Simulation summary

Formula & System & Theory & Remark & Electric quadrupole coupling constant C_Q of the O-17 nucleus [MHz] \\
\hline
amorphous InGaZnO4 of low density (5.53 g/cm³) & O atom (bonded to 1 Ga and 2 Zn; 3.47 Å from the defect) at interstitial H (charge +1; as a hydroxyl; nearest metals In at 2.5 Å, Zn at 2.6 Å, Zn at 2.8 Å, Ga at 2.9 Å and Zn at 3.2 Å) & LAK on r²SCAN geometries & such values missed their lab check; a learned potential made the glass & 4.26 \\